## Zr3MnOs2 (P4/mmm)
r2SCAN results
remark: the magnetic order is undecided
magnetic moment per atom: 0.36 μ_B/atom

## orthorhombic W2FeCoSi2 (Ama2)
r2SCAN results
compression modulus: 264 GPa